DFT results

TiSrTeO6 (No. 149) | r2SCAN shifted to the HSE06 gap | static index of refraction (electronic only): 1.91 | high-frequency dielectric constant: 3.63 | optical constant n at 589 nm: 1.95 | long-wavelength refractive-index anisotropy: 0.110 | birefringence value (Δn) at λ = 589 nm: 0.123 | V-number: 31
Rb2Ag2NpTe4 (C2/m) | r2SCAN+rVV10 shifted to the HSE06 gap | static index of refraction (electronic only): 2.82 | high-frequency dielectric constant: 7.93 | optical constant n at 589 nm: 2.58 | long-wavelength refractive-index anisotropy: 0.452 | birefringence value (Δn) at λ = 589 nm: 0.301 | direct-transition absorption onset at α = 1 × 10⁴ cm⁻¹: 1.09 eV
ScLa2K3Se6 (No. 12) | r2SCAN+rVV10 shifted to the HSE06 gap | static index of refraction (electronic only): 2.29 | high-frequency dielectric constant: 5.26 | optical constant n at 589 nm: 2.46 | long-wavelength refractive-index anisotropy: 0.144 | birefringence value (Δn) at λ = 589 nm: 0.201 | V-number: 9.4
MnLi2PoO6 (No. 34) | r2SCAN shifted to the HSE06 gap | static index of refraction (electronic only): 2.33 | high-frequency dielectric constant: 5.45 | optical constant n at 589 nm: 2.50 | long-wavelength refractive-index anisotropy: 0.241 | birefringence value (Δn) at λ = 589 nm: 0.295 | V-number: 8.7
La2CaTe4 (No. 122) | r2SCAN+rVV10 shifted to the HSE06 gap | static index of refraction (electronic only): 3.06 | high-frequency dielectric constant: 9.37 | optical constant n at 589 nm: 3.74 | long-wavelength refractive-index anisotropy: 0.034 | birefringence value (Δn) at λ = 589 nm: 0.043 | direct-transition absorption onset at α = 1 × 10⁴ cm⁻¹: 2.06 eV
AmHF10B2 (No. 11) | r2SCAN shifted to the HSE06 gap | static index of refraction (electronic only): 1.41 | high-frequency dielectric constant: 2.00 | optical constant n at 589 nm: 1.42 | long-wavelength refractive-index anisotropy: 0.015 | birefringence value (Δn) at λ = 589 nm: 0.020 | V-number: 54
V2O11Se2 (No. 15) | r2SCAN shifted to the HSE06 gap | static index of refraction (electronic only): 2.03 | high-frequency dielectric constant: 4.11 | optical constant n at 589 nm: 2.10 | long-wavelength refractive-index anisotropy: 0.143 | birefringence value (Δn) at λ = 589 nm: 0.192 | V-number: 18
InBi2Se4Cl (No. 12) | r2SCAN+rVV10 shifted to the HSE06 gap | static index of refraction (electronic only): 3.29 | high-frequency dielectric constant: 10.8 | optical constant n at 589 nm: 3.99 | long-wavelength refractive-index anisotropy: 0.219 | birefringence value (Δn) at λ = 589 nm: 0.273 | direct-transition absorption onset at α = 1 × 10⁴ cm⁻¹: 2.05 eV
AgMnHF6 (P1) | r2SCAN+U shifted to the HSE06 gap | static index of refraction (electronic only): 2.07 | high-frequency dielectric constant: 4.27 | optical constant n at 589 nm: 2.27 | long-wavelength refractive-index anisotropy: 0.823 | birefringence value (Δn) at λ = 589 nm: 1.040 | direct-transition absorption onset at α = 1 × 10⁴ cm⁻¹: 1.63 eV
FeIn2PuO8 (Cmmm) | r2SCAN+U shifted to the HSE06 gap | static index of refraction (electronic only): 2.45 | high-frequency dielectric constant: 6.00 | optical constant n at 589 nm: 2.99 | long-wavelength refractive-index anisotropy: 0.420 | birefringence value (Δn) at λ = 589 nm: 1.190 | direct-transition absorption onset at α = 1 × 10⁴ cm⁻¹: 2.04 eV
Cd2HgSe2S (No. 36) | r2SCAN+rVV10 shifted to the HSE06 gap | static index of refraction (electronic only): 2.60 | high-frequency dielectric constant: 6.75 | optical constant n at 589 nm: 2.71 | long-wavelength refractive-index anisotropy: 0.015 | birefringence value (Δn) at λ = 589 nm: 0.031 | direct-transition absorption onset at α = 1 × 10⁴ cm⁻¹: 1.24 eV
V2RbCs3O7 (No. 12) | r2SCAN shifted to the HSE06 gap | static index of refraction (electronic only): 1.78 | high-frequency dielectric constant: 3.17 | optical constant n at 589 nm: 1.82 | long-wavelength refractive-index anisotropy: 0.090 | birefringence value (Δn) at λ = 589 nm: 0.096 | V-number: 32
LiMn(CO3)(SO4) (P21) | r2SCAN+U shifted to the HSE06 gap | static index of refraction (electronic only): 1.66 | high-frequency dielectric constant: 2.75 | optical constant n at 589 nm: 1.70 | long-wavelength refractive-index anisotropy: 0.288 | birefringence value (Δn) at λ = 589 nm: 0.346 | V-number: 20
LuCsGeS3 (No. 11) | r2SCAN+rVV10 shifted to the HSE06 gap | static index of refraction (electronic only): 2.45 | high-frequency dielectric constant: 5.99 | optical constant n at 589 nm: 2.74 | long-wavelength refractive-index anisotropy: 0.397 | birefringence value (Δn) at λ = 589 nm: 0.785 | direct-transition absorption onset at α = 1 × 10⁴ cm⁻¹: 1.89 eV
ThPb2F8 (No. 12) | r2SCAN+rVV10 shifted to the HSE06 gap | static index of refraction (electronic only): 1.76 | high-frequency dielectric constant: 3.10 | optical constant n at 589 nm: 1.78 | long-wavelength refractive-index anisotropy: 0.022 | birefringence value (Δn) at λ = 589 nm: 0.023 | V-number: 50
Ac2LaP3 (No. 71) | r2SCAN+rVV10 shifted to the HSE06 gap | static index of refraction (electronic only): 3.75 | high-frequency dielectric constant: 14.1 | optical constant n at 589 nm: 3.05 | long-wavelength refractive-index anisotropy: 0.012 | birefringence value (Δn) at λ = 589 nm: 0.014 | direct-transition absorption onset at α = 1 × 10⁴ cm⁻¹: 0.62 eV
MoInCa2O6 (No. 12) | r2SCAN+U shifted to the HSE06 gap | static index of refraction (electronic only): 2.17 | high-frequency dielectric constant: 4.71 | optical constant n at 589 nm: 2.26 | long-wavelength refractive-index anisotropy: 0.125 | birefringence value (Δn) at λ = 589 nm: 0.159 | direct-transition absorption onset at α = 1 × 10⁴ cm⁻¹: 3.32 eV
(NH4)2SO3·H2O (No. 14) | r2SCAN+rVV10 shifted to the HSE06 gap | static index of refraction (electronic only): 1.53 | high-frequency dielectric constant: 2.34 | optical constant n at 589 nm: 1.54 | long-wavelength refractive-index anisotropy: 0.014 | birefringence value (Δn) at λ = 589 nm: 0.015 | V-number: 57; vs measured: refractive index 1.515 (monoclinic, at 589 nm, single value listed)
Al2MnTe4 (No. 121) | r2SCAN+rVV10 shifted to the HSE06 gap | static index of refraction (electronic only): 2.66 | high-frequency dielectric constant: 7.06 | optical constant n at 589 nm: 2.94 | long-wavelength refractive-index anisotropy: 0.034 | birefringence value (Δn) at λ = 589 nm: 0.067 | direct-transition absorption onset at α = 1 × 10⁴ cm⁻¹: 2.38 eV
TiCuLa2O6 (No. 14) | r2SCAN shifted to the HSE06 gap | static index of refraction (electronic only): 2.17 | high-frequency dielectric constant: 4.70 | optical constant n at 589 nm: 2.24 | long-wavelength refractive-index anisotropy: 0.035 | birefringence value (Δn) at λ = 589 nm: 0.039 | V-number: 20
C6H6BiCl4N3 (No. 2) | r2SCAN+rVV10 shifted to the HSE06 gap | static index of refraction (electronic only): 1.90 | high-frequency dielectric constant: 3.60 | optical constant n at 589 nm: 1.96 | long-wavelength refractive-index anisotropy: 0.258 | birefringence value (Δn) at λ = 589 nm: 0.296 | V-number: 19
Fe3MnCa4O10 (No. 14) | r2SCAN+U shifted to the HSE06 gap | static index of refraction (electronic only): 2.03 | high-frequency dielectric constant: 4.12 | optical constant n at 589 nm: 2.11 | long-wavelength refractive-index anisotropy: 0.041 | birefringence value (Δn) at λ = 589 nm: 0.048 | V-number: 17
Mn(VO)2(PO4)2 (P21/c) | r2SCAN+U shifted to the HSE06 gap | static index of refraction (electronic only): 1.94 | high-frequency dielectric constant: 3.75 | optical constant n at 589 nm: 2.01 | long-wavelength refractive-index anisotropy: 0.281 | birefringence value (Δn) at λ = 589 nm: 0.354 | V-number: 15
VSrLiF6 (No. 163) | r2SCAN+U shifted to the HSE06 gap | static index of refraction (electronic only): 1.45 | high-frequency dielectric constant: 2.12 | optical constant n at 589 nm: 1.46 | long-wavelength refractive-index anisotropy: 0.004 | birefringence value (Δn) at λ = 589 nm: 0.005 | V-number: 81
MgSe2 (No. 58) | r2SCAN shifted to the HSE06 gap | static index of refraction (electronic only): 2.49 | high-frequency dielectric constant: 6.21 | optical constant n at 589 nm: 2.72 | long-wavelength refractive-index anisotropy: 0.477 | birefringence value (Δn) at λ = 589 nm: 0.572 | direct-transition absorption onset at α = 1 × 10⁴ cm⁻¹: 2.37 eV
Cu2Bi2O2TeSe (No. 99) | r2SCAN shifted to the HSE06 gap | static index of refraction (electronic only): 3.59 | high-frequency dielectric constant: 12.9 | optical constant n at 589 nm: 4.54 | long-wavelength refractive-index anisotropy: 0.163 | birefringence value (Δn) at λ = 589 nm: 0.015 | direct-transition absorption onset at α = 1 × 10⁴ cm⁻¹: 0.93 eV
PuBe2KCl8 (No. 148) | r2SCAN+rVV10 shifted to the HSE06 gap | static index of refraction (electronic only): 1.68 | high-frequency dielectric constant: 2.83 | optical constant n at 589 nm: 1.70 | long-wavelength refractive-index anisotropy: 0.015 | birefringence value (Δn) at λ = 589 nm: 0.016 | V-number: 54
Se2O5 (P21/c) | r2SCAN+rVV10 shifted to the HSE06 gap | static index of refraction (electronic only): 1.89 | high-frequency dielectric constant: 3.59 | optical constant n at 589 nm: 1.94 | long-wavelength refractive-index anisotropy: 0.159 | birefringence value (Δn) at λ = 589 nm: 0.180 | V-number: 25
AcNaI4 (No. 12) | r2SCAN+rVV10 shifted to the HSE06 gap | static index of refraction (electronic only): 1.94 | high-frequency dielectric constant: 3.77 | optical constant n at 589 nm: 2.01 | long-wavelength refractive-index anisotropy: 0.056 | birefringence value (Δn) at λ = 589 nm: 0.066 | V-number: 21
BiF4 (No. 139) | r2SCAN+rVV10 shifted to the HSE06 gap | static index of refraction (electronic only): 1.80 | high-frequency dielectric constant: 3.24 | optical constant n at 589 nm: 1.93 | long-wavelength refractive-index anisotropy: 0.170 | birefringence value (Δn) at λ = 589 nm: 0.292 | direct-transition absorption onset at α = 1 × 10⁴ cm⁻¹: 2.80 eV
Cs2Tl2Se3 (C2/m) | r2SCAN+rVV10 shifted to the HSE06 gap | static index of refraction (electronic only): 3.27 | high-frequency dielectric constant: 10.7 | long-wavelength refractive-index anisotropy: 2.203 | birefringence value (Δn) at λ = 589 nm: 3.087 | direct-transition absorption onset at α = 1 × 10⁴ cm⁻¹: 0.87 eV | calculated absorption onset relative to the band gap: 0.26 eV
C13H16O4 (No. 4) | r2SCAN+rVV10 shifted to the HSE06 gap | static index of refraction (electronic only): 1.64 | high-frequency dielectric constant: 2.70 | optical constant n at 589 nm: 1.66 | long-wavelength refractive-index anisotropy: 0.116 | birefringence value (Δn) at λ = 589 nm: 0.127 | V-number: 44